According to DFT-PBEsol, tetragonal Rb<sub>2</sub>LiZrOF<sub>5</sub> in I4mm, tetragonal (remark: doubtful) has an electron effective mass of 7.17 m_e.
According to DFT-PBEsol, orthorhombic Ag<sub>2</sub>HfSe<sub>3</sub> in Imm2, orthorhombic has an electron effective mass of 0.27 m_e.
According to DFT (LDA), monoclinic Rb<sub>2</sub>CN<sub>2</sub> in C2/m, monoclinic has an electron effective mass of 0.61 m_e.
According to DFT-PBEsol, RbCa3ZnPAs2 in Pmm2 (remark: doubtful: the gap is so narrow that the bands may be inverted) has an electron effective mass of 0.21 m_e.
According to DFT-PBEsol, monoclinic ordered Hg<sub>0.25</sub>Zn<sub>0.75</sub>Te<sub>0.75</sub>S<sub>0.25</sub> in Cm, monoclinic (remark: doubtful: the gap is so narrow that the bands may be inverted) has an electron effective mass of 0.06 m_e.
According to HSE06+D3(BJ), ZrPt2S6 in C2/m (remark: doubtful) has an electron effective mass of 0.48 m_e.
At the GLLB-SC level, SrGeN2 in I-42d shows an electron effective mass of 0.33 m_e.
According to AM05, Ac4N2Te3 in C2/m has an electron effective mass of 0.42 m_e.